[PBE] α-Pt2Si(100) slab, d_slab = 7.9 Å: density of states within about 0.2 eV of the Fermi energy = 0.556 states/eV per atom
[MS2] CuZr2 [I4/mmm], (110) surface, 9.0 Å film: density of states within about 0.2 eV of the Fermi energy = 1.261 states/eV per atom
[PBEsol] SrIn2(10-11) slab [P63/mmc, #194], d_slab = 7.6 Å: density of states within about 0.2 eV of the Fermi energy = 0.808 states/eV per atom
[PBEsol] TlPb, (11-20)-oriented film, ~10 Å thick ({110} of the parent cubic lattice), outermost Pb replaced by Sn: density of states within about 0.2 eV of the Fermi energy = 0.441 states/eV per atom
[PBEsol] Ru2CoAl3 [Cmmm], (100) surface, 6.2 Å film: density of states within about 0.2 eV of the Fermi energy = 1.026 states/eV per atom
[PBE] TiHfCN(11-20) slab [R3m, #160], d_slab = 6.3 Å (remark: doubtful): density of states within about 0.2 eV of the Fermi energy = 0.431 states/eV per atom
[PBE] CoNi2Si6(11-20) slab [P-3m1, #164], d_slab = 7.5 Å (remark: doubtful): density of states within about 0.2 eV of the Fermi energy = 0.240 states/eV per atom
[LDA+U] MoO2(001) slab [Fd-3m, #227], d_slab = 6.1 Å: density of states within about 0.2 eV of the Fermi energy = 0.353 states/eV per atom